formula  space group  functional  energy of formation [eV per atom]
Sc3Tl2InTe6  C2/m, #12  MS0  -0.95